| Formula | Symmetry | Theory | Result |
|---|---|---|---|
| F11NaPb2Pd | P1 | r2SCAN meta-GGA | calculated bandgap energy 1.2 eV |
| Ag3SCl | Pm-3m | r2SCAN meta-GGA | V/N 22 Å³/atom |
| AgCd2InSe4 | Pc | r2SCAN+rVV10 | enthalpy of formation -0.6 eV/atom |
| Cs2LiO4P | Cmc21 | DD-r2SCANH with spin-orbit coupling | calculated bandgap energy 8.5 eV |